| Formula | Space group | System | Method | Remark | Result |
|---|---|---|---|---|---|
| rutile tin dioxide | - | Co_Sn defect, charge -1, spin 2, about D2h symmetry, nucleus: O with 2 Sn at 2.03 to 2.04 Å and 1 Co at 2.04 Å, 2.04 Å from the atom with the most spin, mean of 4 alike | HSE | - | principal component of A(¹⁷O) with the smallest absolute value -10.3 MHz; ¹⁷O principal hyperfine coupling constant (middle by magnitude) -14.5 MHz; largest-magnitude principal value of the ¹⁷O hyperfine tensor -21.9 MHz; core-polarization contribution to the ¹⁷O isotropic hyperfine coupling constant 3.64 MHz |
| orthorhombic YF3 | Pnma | interstitial P | DD-RSH-CAM | - | P–F nearest-neighbour bond length for charge +5 1.57 Å; P–F nearest-neighbour bond length for charge +3 1.60 Å; P–F nearest-neighbour bond length for charge +1 1.67 Å; P–F nearest-neighbour bond length for charge 0 1.71 Å; P–F nearest-neighbour bond length for charge -1 1.69 Å; P–Y nearest-neighbour bond length for charge -3 2.75 Å |
| monoclinic ZrO2, space group P21/c, with Sn substituted on 6.25% of the cation sublattice | - | coherent with the (111) plane of the polar phase at +2% biaxial strain, in its own most stable orientation, one SQS supercell (Zr30Sn2O64) | LDA | not checked against measurements | energy referenced to the polar Pca21 film -9.0 meV per formula unit |
| amorphous ternary oxide containing indium and gallium in a mole ratio of 1 to 5 | - | O atom (neighbours Ga at 1.85 Å (which has 5 O), Ga at 1.86 Å (3 O), Ga at 1.88 Å (5 O); 2.91 Å from the defect) at interstitial H (charge -1; as H on metal; nearest metals Ga at 1.5 Å, Ga at 2.2 Å, Ga at 2.6 Å, Ga at 3.2 Å and Ga at 3.3 Å) | HSE06 ΔSCF on r²SCAN geometries | not checked against measurements; a learned potential made the glass; usually not the lowest form at this charge; without the cell's charged background, about 0.2 eV higher per unit of positive charge | ΔEB(O 1s) with respect to the pristine-film O average 0.08 eV |
| bare MgO(100) | - | ligand transfer O* + CF4 → O-CF3* + F*, which hands F to a top Mg atom (originally bonded to 5 O), 1.41 nm² cell | transition-state theory on rev-vdW-DF2//r²SCAN+rVV10 | not checked against measurements | log10 of the rate in s⁻¹ at which a free site reacts over the barrier with the gas at 1 Torr, 150 °C -22.2; log10 of the rate in s⁻¹ at which a free site reacts over the barrier with the gas at 1 Torr, 250 °C -17.6; log10 of the rate in s⁻¹ at which a free site reacts over the barrier with the gas at 1 Torr, 350 °C -14.5; log10 of the first-order rate constant in s⁻¹ for reaction of the adsorbed reactant at 150 °C -13.6; log10 of the first-order rate constant in s⁻¹ for reaction of the adsorbed reactant at 250 °C -8.8 |
| formation of NH3 and Hf(OH)4 from H2O and Hf(OH)3(NH2) in aqueous solution | - | 1 mol dm⁻³ in pure water, undissociated forms, no explicit solvent | ωB97M-V/SMD//B3LYP-D4 | checked against only a few measurements | change in Gibbs energy on reaction at 25 °C -71.0 kJ mol⁻¹; electronic energy of reaction -62.8 kJ mol⁻¹ |
| a single Sn adatom on monolayer WS2 | - | - | r²SCAN+rVV10 | - | nearest S neighbor distance in the transition-state geometry of the most favorable hop 2.98 Å; adatom z coordinate at the saddle point of the easiest hop, with the clean surface's topmost atom at z = 0 2.53 Å; Bader charge at the saddle point of the lowest-barrier hop 0.27 e; abs(ms) of the adatom from Hirshfeld partitioning, saddle point of the lowest-barrier hop 1.42 Bohr magnetons |
| β-Si3N4(0001) with 6.0 NH2/nm² and 6.0 NH/nm² | - | band of the Si-H stretch of SiH bonded to two Cl and N (one mode per cell) at the reacting site after the step N-H* + SiHCl3 → N-SiHCl2* + HCl, supercell cross-section 1.5 nm² | GGA-PBEsol | not checked against measurements; the product may have lower forms; rough, from few k-points | in-plane IR intensity per cell (x + y) 120 km/mol |
| hexagonal gallium nitride | - | nearest-neighbor Ge_Ga–Li_Ga pair, charge 0, spin 1/2, about Cs symmetry, nucleus: Ga with 4 N at 1.93 to 1.95 Å, 1.94 Å from the atom with the most spin | HSE | the isotropic part lacks core polarization | smallest-magnitude principal value of the ⁶⁹Ga hyperfine tensor -95.3 MHz; middle principal value of A(⁶⁹Ga) by magnitude -95.9 MHz; ⁶⁹Ga principal hyperfine coupling constant (largest in magnitude) -97.8 MHz |
| amorphous HfOF2 | - | reaction Hf(NMe2)* + F* + Ga(NMe2)3(g) → Hf(NMe2)2* + GaF(NMe2)2(g) at a top Hf atom (originally bonded to 6 F), 1.39 nm^2 surface supercell | r²SCAN+rVV10 | not checked against measurements; one site of one small amorphous model | reaction energy of the ligand's uptake -0.13 eV |
| amorphous phase of In-Ga-Zn-O with 10:1:1 cation stoichiometry | - | In atom (bonded to 6 O; 3.60 Å from the defect) at an O vacancy (charge 0; the missing O was bonded to 2 Ga and 1 Zn; nearest metals Ga at 1.5 Å, Ga at 1.7 Å, Zn at 2.1 Å, Ga at 3.2 Å and In at 3.5 Å) | r²SCAN | not checked against measurements; a learned potential made the glass; it may ionize in a larger cell; with the core hole its sign may differ | In 1s BE shift (initial state only) vs. mean In BE of the defect-free film -0.03 eV; In 1s binding energy shift without final-state effects, relative to the same atom in the absence of the defect 0.21 eV |
| gaseous TeCl(OiPr) | - | name: chloro(isopropoxo)tellurium | binary-encounter-Bethe (BEB) theory on G0W0 levels//ωB97X-D3(BJ) | this method missed its lab check | total electron ionization (EI) cross-section maximum 19.0 Å² |